SiH2I2 on Si-terminated CoSi2(111) with 16.1 preadsorbed Si atoms per nm², 1.12 nm² cell
functional: rev-vdW-DF2
d_I–Si of the adsorbed species: 2.46 Å
d_Si–H of the adsorbed species: 1.49 Å

SiH2I2 adsorbed on Si-terminated PtSi(011) (axes b < a < c) precovered with 3.8 CH2CHCH2 per nm², 1.58 nm² cell
functional: rev-vdW-DF2
d_I–Si of the adsorbed species: 2.46 Å
d_Si–H of the adsorbed species: 1.49 Å